## intermetallic Fe₄Co (I4/mmm, No. 139)
r2SCAN+rVV10 results
density of electronic states g(E) within roughly 0.2 eV on either side of the Fermi level: 0.429 states/eV per atom
degree of spin polarisation around E_F: -43.93 %
maximum site-projected spin moment: 2.831 Bohr magnetons

## TaSTe (R3m), sheet, 1 layer
LDA results
remark: doubtful
workfunction: 5.0 eV

## SnSi2Ge3 (P3m1), (11-20) surface, 4.1 Å film, hydrogen-capped
PBEsol results
ionisation energy: 5.0 eV

## chalcopyrite AgInSe₂(1 1 0) surface (I-42d, No. 122), 8.8 Å film
r2SCAN results
electron affinity: 4.5 eV

## lead tin oxide PbSnO₂ (Imma, No. 74), (1 1 0) slab, 5.9 Å film
HSE06@PBE results
ionisation energy: 5.0 eV

## ordered Ge₁.₅Si₁.₅N₄ (C2, No. 5), neutral point defect Oᵢ, 28-atom cell
HSE06@PBE results
calculated largest E_g near the Fermi energy: 3.881 eV
calculated energy of the lowest unoccupied state relative to the highest occupied state: 3.881 eV

## sodium iron arsenide NaFeAs (P4/nmm, No. 129), neutral point defect V_Fe, 24-atom cell, from the pure elements
r2SCAN+rVV10 results
remark: doubtful
E_f: -2.7 eV

## moganite (SiO2) (C2/c), (001) surface, 13.7 Å film
r2SCAN results
ionisation energy: 7.0 eV
experiment: SiO2 (amorphous): ionisation energy 9.4 eV

## hafnium niobium nitride Hf₃Nb₅N₈ (Amm2, No. 38)
r2SCAN results
formation energy: -1.5 eV per atom

## TaW2NbC3 (Cm)
PET-OMat-S (machine-learned potential) results
mixing enthalpy with respect to R3m Ta₃NbC₃ and R3m W₃NbC₃: -7.738 meV per atom

## demicheleite-(I) (BiIS), (0 1 0) slab, 4.2 Å film
LAK results
ionisation energy: 6.7 eV
experiment: BiIS (Pnma): ionisation energy 6.1 eV (approximate; BiOI contamination observed on sample surface)

## NaSn5 (P-421m), Cd substituting for Na, 1 in 4
r2SCAN results
average of the 12 shortest interatomic distances from the doping site: 3.612 Å
relative change in mean atomic volume: 0.354 %